GaF3(01-12) plus one GaF3 unit, reaction Ga* + 3 F* + 2 SiCl4(g) → GaFCl2(g) + 2 SiFCl3(g) at the added Ga atom (originally bonded to 6 F), 2.01 nm² cell by rev-vdW-DF2//r2SCAN+rVV10 (remark: r2SCAN+rVV10 missed its lab check on which materials etch) → overall reaction energy, normalized per atom removed 0.43 eV
hexagonal GaN, N-site B by DD-RSH-CAM (remark: a further charge may be stable) → highest stable charge state 4 e, lowest stable charge state -2 e
bare RuAl(110) surface, S atom (bonded to O and Cl, and to Al of the surface) of intact adsorbed SOCl2, coverage 1.00 per nm² by RPBE ΔSCF on r2SCAN+rVV10 geometries (remark: not checked against measurements; partly dissociated, with a bond stretched by over 18%; at best metastable, as a reacted form is lower) → S 2p3/2 XPS chemical shift with respect to S bound to O and 2 Cl in gas-phase SOCl2, aligned to the vacuum level by adding the adsorbate-free surface's work function -6.58 eV
dissociation of an isolated GeBr2I2 molecule into GeBrI2 and Br⁻ upon capture of a free electron by PBE0-D3(BJ)//ωB97X-D3(BJ) (remark: not checked against measurements) → thermochemical reaction threshold ΔE(0 K) -0.33 eV
amorphous InGaZnO4 (cooled at 270 K/ps), In atom (bonded to 6 O; to 5 O without the defect; 3.74 Å from the defect) at interstitial H (charge -1; as H on metal; nearest metals Zn at 1.6 Å, In at 1.9 Å, Zn at 2.9 Å, In at 3.1 Å and Ga at 3.2 Å) by LAK on r2SCAN geometries (remark: such values missed their lab check, which had only other elements; a learned potential made the glass; usually not the lowest form at this charge) → C_Q (e²qQ/h) of ¹¹⁵In -286 MHz
amorphous indium zinc oxide with an atomic In:Zn ratio of 1:3, O atom (bonded to 1 In and 3 Zn; 3.22 Å from the defect) at an O vacancy holding two H (charge 0; as two H on metals; the missing O was bonded to 1 In and 3 Zn; nearest metals Zn at 1.9 Å, Zn at 2.1 Å, Zn at 2.2 Å, In at 2.3 Å and Zn at 3.0 Å) by HSE06 on r2SCAN geometries (remark: such values missed their lab check; a learned potential made the glass) → ¹⁷O quadrupole coupling constant (C_Q) -0.96 MHz
protolysis reaction WCl5(g) + (CH3)3CNH2(g) → W((CH3)3CNH)Cl4(g) + HCl(g) by transition-state theory with Eckart tunneling on PW6B95-D3(BJ)//ωB97X-D3(BJ) (remark: the same calculation in ωB97M-V missed its lab check on rates; strong spin-orbit coupling is left out) → log10 k at 100 °C (high-pressure limit, k in cm³ molecule⁻¹ s⁻¹) -17.3, log10 k at 200 °C (high-pressure limit, k in cm³ molecule⁻¹ s⁻¹) -16.9, log10 k at 300 °C (high-pressure limit, k in cm³ molecule⁻¹ s⁻¹) -16.5, log10 k at 400 °C (high-pressure limit, k in cm³ molecule⁻¹ s⁻¹) -16.2
reaction SiFI2(a) → SiI2(a) + F(a) on RhSi(011) in the MnP structure with Si termination (axes b < a < c) by rev-vdW-DF2 (remark: this method missed its lab check; a lower path, on which other bonds change too, may exist) → reaction barrier measured from the adsorbed reactant 0.55 eV
In substituting for one Cu atom in the first layer of the Cu(111) surface by RPBE on rescaled rev-vdW-DF2 geometries (remark: the same calculation in rev-vdW-DF2 missed its lab check on pure metals) → substitutional incorporation energy (In source: gaseous InH3 minus 3/2 H2, Cu sink: crystalline Cu) -2.31 eV, segregation energy relative to the equivalent site 4.1 Å below the surface (negative if this site is favored) -1.03 eV
reaction of Si(OH)(CH3)(SiH3)2 with H2O2 in water to give Si(OH)(CH3)(SiH3)(OSiH3) and H2O, undissociated molecules at 1 mol/L in pure water, no explicit solvent by ωB97M-V/C-PCM//B3LYP-D4 (remark: checked against only a few measurements) → free energy of reaction ΔGr (T = 25 °C) -537.0 kJ mol⁻¹
polar orthorhombic (Pca21) HfO2 with Gd on 6.25% of the cation sites and compensating vacancies on 1.56% of the O sites, (111) film at 0% biaxial strain, one quasi-random Hf30Gd2O63 cell by DFT-PBEsol (remark: not checked against measurements) → lattice parameter a 5.242 Å, lattice parameter b 5.038 Å, unit-cell dimension along the c axis 5.080 Å
the transition state of the gas-phase reaction Si(CH3)3(N(CH3)2) + Si(NH2)4 → Si(CH3)3(NHSi(NH2)3) + HN(CH3)2, singlet path; second reactant: a molecular model of an amino group; surface modeled: silicon nitride by ωB97X-D3(BJ) → length of the developing hydrogen–nitrogen bond 1.12 Å, BO_Mayer(H–N) of the forming bond 0.66
Ni4YSi (Cmmm), r2SCAN structure, axes c < a < b by r2SCAN + Boltzmann transport with a constant mean free path (remark: this method missed its lab check; the bands' parts of the mean Hall coefficient nearly cancel, so unequal scattering could change even its sign) → apparent Hall density at T = 295 K based on the magnitude of the average RH 27.7 ×10²² cm⁻³, Hall-effect mobility at 295 K per nm of carrier mean free path 0.201 cm²/(V s)
the reaction Mo(CH2CHCH2)* → Mo(CH2CCH2)* + H* on Mo(111) by r2SCAN+rVV10//rev-vdW-DF2 (remark: this method puts whole depositions too far uphill) → energy change of the surface reaction, each species adsorbed on its own -0.12 eV
the reaction SiH2F2* → SiHF2* + H* on W(110) by rev-vdW-DF2 (remark: it probably has a faster way to split) → breaking Si-H bond distance at the TS 1.99 Å, magnitude of the TS imaginary frequency with the slab atoms held fixed 481 cm-1, q_Bader(ads) at the TS -0.80 e, ZPE(TS) − ZPE(reactant state) -0.05 eV
an O vacancy holding one H in amorphous In-Zn oxide (In:Zn = 1:1), charge +1, with H bonded to Zn at 1.65 Å, In at 1.82 Å, and 2.72 Å from the nearest O by DFT-r2SCAN (remark: a learned potential made the glass; this method's wavenumbers just missed their lab check) → highest harmonic vibrational frequency of H 1605 cm-1, net atomic charge of H from Bader analysis -0.39 e
gas-phase reaction PH2(hmds) → PH + SiMe3(NHSiMe3), hmds: bis(trimethylsilyl)amido by transition-state theory on PBE0-D3(BJ) (remark: not checked against measurements; the products need a change of spin) → log10 of the HPL rate constant k∞ in s⁻¹ at 200 °C -11.0, log10 of the HPL rate constant k∞ in s⁻¹ at 300 °C -6.7, log10 of the HPL rate constant k∞ in s⁻¹ at 400 °C -3.7
HfZrO4 (Pc), W on Hf's site next to interstitial H, an ordered alloy, in its lowest form at each charge by DFT-HSE06 (remark: the supercell may bias an open shell's anisotropy; not checked against measurements) → (+1/0) charge transition level above the VBM at -1.5% hydrostatic volume change 3.785 eV, (+1/0) charge transition level above the VBM at +1.5% hydrostatic volume change 3.838 eV, Fermi level above EV at which the stable charge state changes between +1 and 0, with -2% biaxial strain in the (001) plane 3.835 eV, Fermi level above EV at which the stable charge state changes between +1 and 0, with +2% biaxial strain in the (001) plane 3.784 eV, defect level E(+1/0) − Ev, uniaxially stressed along [100] to -1% strain 3.779 eV, defect level E(+1/0) − Ev, uniaxially stressed along [100] to +1% strain 3.832 eV
alpha-Ga2O3 (R-3c), interstitial Cl by r2SCAN with HSE06 band edges (remark: a lower state may be missing; the guest may have taken a host atom's site; the host's gap may be too narrow; the carriers probably lie mostly on the host's atoms) → (+/-) level relative to the valence band maximum 3.06 eV, (+/-) level's depth below the conduction band minimum 1.57 eV
amorphous gallium zinc oxide with an atomic Ga:Zn ratio of 1:2, 48 Zn atoms, defect-free, quenched sample 2 by DFT-r2SCAN (remark: such values missed their lab check; a learned potential made the glass) → all-site mean magnitude of C_Q (eQV_zz/h) for ⁶⁷Zn 21.9 MHz, magnitude of the ⁶⁷Zn quadrupole coupling constant C_Q averaged over the 43 atoms with 4 O nearest neighbors 21.9 MHz, magnitude of the ⁶⁷Zn quadrupole coupling constant C_Q averaged over the 5 atoms with 5 O nearest neighbors 21.6 MHz
amorphous In-Ga-Zn oxide (In:Ga:Zn = 1:4:1), Zn atom (bonded to 4 O; 2.62 Å from the defect) at interstitial H (charge -1; as a hydroxyl; nearest metals Ga at 2.4 Å, Zn at 2.6 Å, In at 2.8 Å, In at 2.9 Å and Ga at 3.2 Å) by DFT-r2SCAN (remark: not checked against measurements; a learned potential made the glass; metals trap two of the electrons, and in HSE06 such forms are almost never as stable as charge +1; without the cell's charged background, about 0.2 eV higher per unit of positive charge; with the core hole its sign may differ) → initial-state Zn 1s core-level binding energy shift relative to the Zn average in the defect-free film 0.38 eV, defect-induced initial-state shift in the Zn 1s binding energy of the same atom -0.08 eV
fourth intermediate in the aqueous cleavage of the Si-O bond of Si(OH)3-OAl(OH)3⁻ (a cluster model of a silicate of Al) by HF with H3O⁺, 3 further explicit waters, etchant at 1 mol/L, its parts already together, associative path; at this point: adduct by ωB97M-V/SMD//B3LYP-D4 → Si–O(leaving group) Wiberg bond index 0.43, q_IAO(central Si) 1.92 e, IAO charge on the leaving O -0.89 e, Wiberg bond order of the new Si–F bond 0.50
substitutional Hf at the Ni site 3.8 Å below the Si-terminated NiSi2(111) surface by rev-vdW-DF2 (remark: a whole plane shifted sideways, so it may depend on the slab's size; metastable, as a structure with a displaced host atom lies lower) → height h of Hf above the top atoms of the bare surface -3.32 Å, Hf offset from the lattice site 0.49 Å, Hf–Si NN distance 2.54 Å, QTAIM charge of Hf 1.17 e, maximum host-atom displacement 0.88 Å
amorphous In-Ga-Zn oxide (In:Ga:Zn = 2:1:3), O atom (bonded to 1 In and 3 Zn; 3.59 Å from the defect) at an O vacancy (charge 0; the missing O was bonded to 2 In, 1 Ga and 1 Zn; nearest metals In at 1.9 Å, In at 2.2 Å, Ga at 2.4 Å, Zn at 3.0 Å and Zn at 3.4 Å) by HSE06 on r2SCAN geometries (remark: such values missed their lab check; a learned potential made the glass; includes a lasting rearrangement of the glass) → ¹⁷O quadrupole coupling constant (C_Q) -1.83 MHz